r2SCAN gives TiTaNb₂N₄ in P3m1 ((0001)-plane biaxial strain: +3%) a strain perpendicular to the (0001) plane of -1.360 %.